DFT results

Crystal & Symmetry & Method & Calculated smallest direct band-gap energy Eg,dir [eV] \\
\hline
EuY2Si3O10 & P-1 & r2SCAN & 0.89 \\